Compound	Case	Theory	Remark	Result
amorphous HfO2 with 6.7 OH per nm²	HfCl4 adsorbed on a full inhibitor layer of imidazole (bound by imidazole + OH* → C3H3N2* + H2O; 3.3 per nm²), 1.19 nm² cell	r2SCAN+rVV10	one patch of a glass that a learned potential made	shortest chlorine–hydrogen distance, from the molecule to the surface 2.35 Å; z-position of the precursor Hf relative to the top heavy atom of the undisturbed layer -1.3 Å; Bader charge of the adsorbate -0.10 e
disordered RuO2 layer on Ru(0001), with 3.8 OH per nm² (a model of ruthenium's native oxide)	HfCl4 adsorbed on a full inhibitor layer of pyridine (bound by pyridine → pyridine*; 1.9 per nm²), 1.57 nm² cell	r2SCAN+rVV10	one patch of a glass that a learned potential made; the reference layer relaxed to a lower form	shortest chlorine–hydrogen distance, from the molecule to the surface 2.06 Å; shortest hafnium–oxygen distance, from the molecule to the surface 2.06 Å; z-position of the precursor Hf relative to the top heavy atom of the undisturbed layer -2.4 Å; Bader charge of the adsorbate -0.11 e
OH-terminated amorphous Al2O3 (7.2 OH nm⁻²)	WOCl4 adsorbed on a full inhibitor layer of (dimethylamino)trimethylsilane (bound by SiMe3(NMe2) + H* → SiC3H9* + C2H7N; 2.7 per nm²), 1.11 nm² cell	r2SCAN+rVV10	one patch of a glass that a learned potential made; the slab has a lower form	shortest chlorine–hydrogen distance, from the molecule to the surface 2.33 Å; z-position of the precursor W relative to the top heavy atom of the undisturbed layer 0.3 Å; Bader charge of the adsorbate -0.03 e